Computed values

MoS0.486Se1.514 in R3m, random solid solution / r2SCAN+rVV10 / ΔH_mix 1.3 meV per atom / interaction parameter of mixing Ω_mix 0.011 eV per shared site / mass per unit volume 6.38 g/cm3 / relative volume deviation from Vegard's law 0.4 %
In2V0.5Ti0.5O5 in Pnma, random solid solution / r2SCAN+U / ΔH_mix 0.0 meV per atom / interaction parameter of mixing Ω_mix 0.001 eV per shared site / net spin moment m_s 0.06 Bohr magnetons per atom / mass per unit volume 6.31 g/cm3 / relative volume deviation from Vegard's law 0.0 %
Hg0.371Zn0.629Se in F-43m, random solid solution / r2SCAN+rVV10 / ΔH_mix 12.5 meV per atom / interaction parameter of mixing Ω_mix 0.107 eV per shared site / mass per unit volume 6.56 g/cm3 / relative volume deviation from Vegard's law -0.4 %
La2Cu0.75Pd0.25O4 in I4/mmm, random solid solution / r²SCAN / ΔH_mix -3.1 meV per atom / interaction parameter of mixing Ω_mix -0.114 eV per shared site / net spin moment m_s 0.00 Bohr magnetons per atom / mass per unit volume 6.81 g/cm3 / relative volume deviation from Vegard's law 0.0 %
Ni3Si0.5Fe0.5 in Pm-3m, random solid solution / r²SCAN / ΔH_mix 22.4 meV per atom / interaction parameter of mixing Ω_mix 0.359 eV per shared site / net spin moment m_s 0.76 Bohr magnetons per atom / mass per unit volume 8.51 g/cm3 / relative volume deviation from Vegard's law 0.2 %
Pb0.733Cr0.267Te in Fm-3m, random solid solution / r2SCAN+rVV10 / ΔH_mix 64.7 meV per atom / interaction parameter of mixing Ω_mix 0.662 eV per shared site / net spin moment m_s 0.53 Bohr magnetons per atom / mass per unit volume 7.77 g/cm3 / relative volume deviation from Vegard's law 1.2 %
CaSn0.75Ru0.25O3 in Pnma, random alloy / r²SCAN / ΔH_mix 16.7 meV per atom / interaction parameter of mixing Ω_mix 0.445 eV per shared site / net spin moment m_s 0.10 Bohr magnetons per atom / mass per unit volume 5.54 g/cm3 / relative volume deviation from Vegard's law 0.2 %
Lu0.75Y0.25VO3 in Pnma, random solid solution / r2SCAN+U / ΔH_mix 1.1 meV per atom / interaction parameter of mixing Ω_mix 0.029 eV per shared site / net spin moment m_s 0.40 Bohr magnetons per atom / mass per unit volume 7.60 g/cm3 / relative volume deviation from Vegard's law 0.0 %
Ta0.75W0.25 in Im-3m, random solid solution / r²SCAN / ΔH_mix -41.5 meV per atom / interaction parameter of mixing Ω_mix -0.222 eV per shared site / mass per unit volume 17.33 g/cm3 / relative volume deviation from Vegard's law -0.5 %
AgGa0.733Rh0.267O2 in R-3m, random solid solution / r²SCAN / ΔH_mix -8.0 meV per atom / interaction parameter of mixing Ω_mix -0.164 eV per shared site / mass per unit volume 7.45 g/cm3 / relative volume deviation from Vegard's law 0.0 %
Sc0.75Mn0.25S in Fm-3m, random solid solution / r²SCAN / ΔH_mix 14.2 meV per atom / interaction parameter of mixing Ω_mix 0.152 eV per shared site / mass per unit volume 3.76 g/cm3 / relative volume deviation from Vegard's law 0.0 %
Cu0.65Ag0.35GaTe2 in I-42d, random solid solution / r2SCAN+rVV10 / ΔH_mix 6.0 meV per atom / interaction parameter of mixing Ω_mix 0.106 eV per shared site / mass per unit volume 5.99 g/cm3 / relative volume deviation from Vegard's law 0.0 %